First-principles data

HISS + transition-state theory with r²SCAN prefactors run on V_O defect in amorphous InGaZnO4 with a low density of 5.53 g/cm³, independent structural model 5 with 168 atoms (remark: a learned potential made the glass; not checked against measurements; corrected for the glass's own relaxation) finished: log D (base 10, D in cm²/s) for the +2 charge state at 100 °C = -25.0, log D (base 10, D in cm²/s) for the +2 charge state at 200 °C = -19.8, log D (base 10, D in cm²/s) for the +2 charge state at 300 °C = -16.4, log D (base 10, D in cm²/s) for the +2 charge state at 400 °C = -14.1